| Crystal | Space group | Theory | Result |
|---|---|---|---|
| ZrPd7Sn2 | I4/mmm | r²SCAN | L* 84; CIELAB a* -1; CIELAB yellow-blue coordinate b* 3; metric chroma C*ab 3 |
| Hf2NbRh5 | Pbam | r²SCAN | imaginary part of the interband dielectric function at 3 eV 19; imaginary part of the interband dielectric function at 5 eV 16 |
| C14H10CuN4O6S2 | P-1, no. 2 | HSE06 | theoretical band gap Eg 3.61 eV |
| MgPuO4 | P21/c | r2SCAN+U | atomic volume 12.9 Å^3/atom |
| CsCrP2OS6 | C2, no. 5 | r2SCAN+SOC | magnetocrystalline anisotropy coefficient 0.051 MJ/m³; MAE 0.088 meV per magnetic atom; spin magnetization μ₀M 0.13 T |
| Ba8As3NI4 | R-3m, no. 166 | r2SCAN+rVV10 | atomic volume 38.8 Å^3/atom |
| Cs2RbAg2Br7 | I4/mmm, no. 139 | r2SCAN+rVV10 | electron occupation of the 5p subshell per cesium atom 6.0; barycentre of the filled part of the Cs 5p band referenced to the Fermi energy -7.23 eV; electron occupation of the 4p subshell per rubidium atom 6.0; barycentre of the filled part of the Rb 4p band referenced to the Fermi energy -9.81 eV; electron occupation of the 4d subshell per silver atom 9.6; barycentre of the filled part of the Ag 4d band referenced to the Fermi energy -3.75 eV |
| C8H14O6 | P21, no. 4 | r2SCAN+rVV10 | VB1–VB2 splitting 0.03 eV |
| CsGdS4 | P4/nbm, no. 125 | r2SCAN+rVV10 | Gd quadrupolar coupling constant CQ (absolute value) 116 MHz; max. NQR freq. (Gd) 58.0 MHz; Vzz at the S nucleus 25.7 ×10²¹ V/m²; (Vxx − Vyy)/Vzz at the S site 0.05; S quadrupolar coupling constant CQ (absolute value) 43.1 MHz; max. NQR freq. (S) 21.5 MHz |
| K2AgU3Se8 | Cm | r2SCAN+rVV10 | atomic volume 32.2 Å^3/atom |
| ScNi4Si2 | P42/mnm | r²SCAN | formation enthalpy -0.66 eV per atom |
| BaIrCuGa2 | P4/mmm, no. 123 | r²SCAN | bulk modulus 84 GPa |